* AlInO2 (R-3m): DFT (r2SCAN) formation energy -2.39 eV per atom
* AlLi3O2 (P-3m1): DFT (r2SCAN) formation energy -1.91 eV per atom